Computed values

With transition-state theory on RPBE with PBEsol's prefactor, we obtain for a lone Au adatom on 3% biaxially compressed Rh(111) (remark: not checked against measurements) a surface-diffusion hop rate per path, lowest-barrier direction, 25 °C of 2.6e+10 s⁻¹ and a surface-diffusion hop rate per path, lowest-barrier direction, 100 °C of 5.5e+10 s⁻¹.
With transition-state theory on r2SCAN+rVV10, we obtain for an isolated Co atom on Cu(111) precovered with 1/4 monolayer of I (remark: not checked against measurements; the added element's arrangement is assumed) a surface-diffusion hop rate per path, lowest-barrier direction, 25 °C of 2.9e+09 s⁻¹, a surface-diffusion hop rate per path, lowest-barrier direction, 100 °C of 1.2e+10 s⁻¹, a surface-diffusion hop rate per path, lowest-barrier direction, 250 °C of 5.6e+10 s⁻¹ and a surface-diffusion hop rate per path, lowest-barrier direction, 400 °C of 1.4e+11 s⁻¹.
With transition-state theory on PBEsol, we obtain for isolated W_ad on Al(111) (biaxial tension, ε = 1.5%) (remark: not checked against measurements; the prefactor is assumed, and may be tenfold off) a surface-diffusion hop rate per path, lowest-barrier direction, 25 °C of 4000 s⁻¹, a surface-diffusion hop rate per path, lowest-barrier direction, 100 °C of 350000 s⁻¹, a surface-diffusion hop rate per path, lowest-barrier direction, 250 °C of 6.3e+07 s⁻¹ and a surface-diffusion hop rate per path, lowest-barrier direction, 400 °C of 1.2e+09 s⁻¹.
Calculations on a single Cr adatom on bare CoSi2(111), ending in a Si-Co-Si trilayer with transition-state theory on r2SCAN+rVV10 (remark: this method missed its lab check on barriers; functionals disagree on its spin) yield a surface-diffusion hop rate per path, lowest-barrier direction, 25 °C of 2.3e-07 s⁻¹, a surface-diffusion hop rate per path, lowest-barrier direction, 100 °C of 0.0020 s⁻¹, a surface-diffusion hop rate per path, lowest-barrier direction, 250 °C of 60 s⁻¹ and a surface-diffusion hop rate per path, lowest-barrier direction, 400 °C of 18000 s⁻¹.
With transition-state theory on r2SCAN+rVV10, we obtain for a single Na adatom on Si(111), with one F on each top Si atom (remark: this method missed its lab check on barriers; may depend on the cell and k-mesh; an idealized termination) a surface-diffusion hop rate per path, lowest-barrier direction, 25 °C of 1.6e+09 s⁻¹, a surface-diffusion hop rate per path, lowest-barrier direction, 100 °C of 7.4e+09 s⁻¹, a surface-diffusion hop rate per path, lowest-barrier direction, 250 °C of 4.3e+10 s⁻¹ and a surface-diffusion hop rate per path, lowest-barrier direction, 400 °C of 1.2e+11 s⁻¹.
With transition-state theory on PBEsol with r2SCAN+rVV10's prefactor, we obtain for a lone Au adatom on 3% biaxially compressed Ru(0001) (remark: not checked against measurements; only a scale, as the barrier is under 3 kT) a surface-diffusion hop rate per path, lowest-barrier direction, 250 °C of 1.1e+11 s⁻¹ and a surface-diffusion hop rate per path, lowest-barrier direction, 400 °C of 1.7e+11 s⁻¹.
Calculations on a lone O ad-atom on Au(100) with transition-state theory on RPBE with r2SCAN+rVV10's prefactor (remark: the same calculation in r2SCAN+rVV10 missed its lab check on barriers; only a scale, as the barrier is under 3 kT) yield a surface-diffusion hop rate per path, lowest-barrier direction, 25 °C of 3.1e+11 s⁻¹, a surface-diffusion hop rate per path, lowest-barrier direction, 100 °C of 5.3e+11 s⁻¹, a surface-diffusion hop rate per path, lowest-barrier direction, 250 °C of 9.6e+11 s⁻¹ and a surface-diffusion hop rate per path, lowest-barrier direction, 400 °C of 1.3e+12 s⁻¹.
Calculations on a single Si adatom on clean ZrN(100) with transition-state theory on RPBE with r2SCAN+rVV10's prefactor (remark: the same calculation in r2SCAN+rVV10 missed its lab check on barriers; the program warned about an electronic state) yield a surface-diffusion hop rate per path, lowest-barrier direction, 25 °C of 1.5e-18 s⁻¹, a surface-diffusion hop rate per path, lowest-barrier direction, 100 °C of 2.3e-12 s⁻¹, a surface-diffusion hop rate per path, lowest-barrier direction, 250 °C of 2.4e-05 s⁻¹ and a surface-diffusion hop rate per path, lowest-barrier direction, 400 °C of 0.20 s⁻¹.
With transition-state theory on PBEsol with r2SCAN+rVV10's prefactor, we obtain for a lone Re ad-atom on Ag(111) (remark: the same calculation in r2SCAN+rVV10 missed its lab check on barriers; only a scale, as the barrier is under 3 kT) a surface-diffusion hop rate per path, lowest-barrier direction, 25 °C of 1.7e+11 s⁻¹, a surface-diffusion hop rate per path, lowest-barrier direction, 100 °C of 2.4e+11 s⁻¹, a surface-diffusion hop rate per path, lowest-barrier direction, 250 °C of 3.7e+11 s⁻¹ and a surface-diffusion hop rate per path, lowest-barrier direction, 400 °C of 4.7e+11 s⁻¹.
With transition-state theory on HSE06//r2SCAN+rVV10 with r2SCAN+rVV10's prefactor, we obtain for Zn/1T-ZrS2 monolayer (single adatom) (remark: the same calculation in r2SCAN+rVV10 missed its lab check on barriers; the program warned about an electronic state; may depend on the cell and k-mesh; only a scale, as the barrier is under 3 kT) a surface-diffusion hop rate per path, lowest-barrier direction, 250 °C of 9.8e+11 s⁻¹ and a surface-diffusion hop rate per path, lowest-barrier direction, 400 °C of 1.6e+12 s⁻¹.
Calculations on a lone Al ad-atom on V(110) with transition-state theory on r2SCAN+rVV10 with PBEsol's prefactor (remark: this method missed its lab check on barriers; the slab's magnetism may be an artefact) yield a surface-diffusion hop rate per path, lowest-barrier direction, 25 °C of 3.9e+10 s⁻¹ and a surface-diffusion hop rate per path, lowest-barrier direction, 100 °C of 9.2e+10 s⁻¹.
With transition-state theory on PBEsol with r2SCAN+rVV10's prefactor, we obtain for a lone Cu adatom on 1.5% biaxially compressed Pt(111) (remark: not checked against measurements) a surface-diffusion hop rate per path, lowest-barrier direction, 25 °C of 2.1e+09 s⁻¹, a surface-diffusion hop rate per path, lowest-barrier direction, 100 °C of 8.7e+09 s⁻¹, a surface-diffusion hop rate per path, lowest-barrier direction, 250 °C of 4.4e+10 s⁻¹ and a surface-diffusion hop rate per path, lowest-barrier direction, 400 °C of 1.1e+11 s⁻¹.
With transition-state theory on RPBE with r2SCAN+rVV10's prefactor, we obtain for an isolated W adatom on W(110) with 0.25 ML of Ir substituted into the surface layer (remark: not checked against measurements; the added element's arrangement is assumed) a surface-diffusion hop rate per path, lowest-barrier direction, 25 °C of 6.8e-13 s⁻¹, a surface-diffusion hop rate per path, lowest-barrier direction, 100 °C of 6e-08 s⁻¹, a surface-diffusion hop rate per path, lowest-barrier direction, 250 °C of 0.026 s⁻¹ and a surface-diffusion hop rate per path, lowest-barrier direction, 400 °C of 34 s⁻¹.
Calculations on an individual germanium atom on otherwise adsorbate-free W2N(001) with a tetragonal β-Mo2N-type lattice with transition-state theory on r2SCAN+rVV10 with rev-vdW-DF2's prefactor (remark: this method missed its lab check on barriers; the slab's magnetism may be an artefact; the surface is metastable, as it has a lower form) yield a surface-diffusion hop rate per path, lowest-barrier direction, 25 °C of 4.9e-14 s⁻¹, a surface-diffusion hop rate per path, lowest-barrier direction, 100 °C of 8.1e-09 s⁻¹, a surface-diffusion hop rate per path, lowest-barrier direction, 250 °C of 0.0071 s⁻¹ and a surface-diffusion hop rate per path, lowest-barrier direction, 400 °C of 14 s⁻¹.
Calculations on a single Ru adatom on monolayer WS2 under 1.5% of biaxial tension with transition-state theory on PBEsol with r2SCAN+rVV10's prefactor (remark: the same calculation in r2SCAN+rVV10 missed its lab check on barriers) yield a surface-diffusion hop rate per path, lowest-barrier direction, 25 °C of 4.7e-09 s⁻¹, a surface-diffusion hop rate per path, lowest-barrier direction, 100 °C of 0.00011 s⁻¹, a surface-diffusion hop rate per path, lowest-barrier direction, 250 °C of 11 s⁻¹ and a surface-diffusion hop rate per path, lowest-barrier direction, 400 °C of 6100 s⁻¹.
Calculations on a lone In ad-atom on Pd(111) with transition-state theory on r2SCAN+rVV10 with PBEsol's prefactor (remark: this method missed its lab check on barriers; the slab's magnetism may be an artefact; only a scale, as the barrier is under 3 kT) yield a surface-diffusion hop rate per path, lowest-barrier direction, 250 °C of 1.4e+11 s⁻¹ and a surface-diffusion hop rate per path, lowest-barrier direction, 400 °C of 2.4e+11 s⁻¹.
With transition-state theory on r2SCAN+rVV10, we obtain for a single Ag adatom on Ta(100) (remark: this method missed its lab check on barriers) a surface-diffusion hop rate per path, lowest-barrier direction, 25 °C of 1700 s⁻¹, a surface-diffusion hop rate per path, lowest-barrier direction, 100 °C of 110000 s⁻¹, a surface-diffusion hop rate per path, lowest-barrier direction, 250 °C of 1.3e+07 s⁻¹ and a surface-diffusion hop rate per path, lowest-barrier direction, 400 °C of 1.8e+08 s⁻¹.
Calculations on a single P adatom on Re(0001) with transition-state theory on RPBE with r2SCAN+rVV10's prefactor (remark: the same calculation in r2SCAN+rVV10 missed its lab check on barriers) yield a surface-diffusion hop rate per path, lowest-barrier direction, 25 °C of 2e+09 s⁻¹, a surface-diffusion hop rate per path, lowest-barrier direction, 100 °C of 9.3e+09 s⁻¹, a surface-diffusion hop rate per path, lowest-barrier direction, 250 °C of 5.4e+10 s⁻¹ and a surface-diffusion hop rate per path, lowest-barrier direction, 400 °C of 1.4e+11 s⁻¹.
With transition-state theory on HSE06//r2SCAN+rVV10, we obtain for an isolated In adatom on siloxane-terminated α-quartz SiO2(0001) (remark: the same calculation in r2SCAN+rVV10 missed its lab check on barriers; the prefactor is assumed, and may be tenfold off; only a scale, as the barrier is under 3 kT) a surface-diffusion hop rate per path, lowest-barrier direction, 25 °C of 2.7e+12 s⁻¹, a surface-diffusion hop rate per path, lowest-barrier direction, 100 °C of 4e+12 s⁻¹, a surface-diffusion hop rate per path, lowest-barrier direction, 250 °C of 6.8e+12 s⁻¹ and a surface-diffusion hop rate per path, lowest-barrier direction, 400 °C of 9.8e+12 s⁻¹.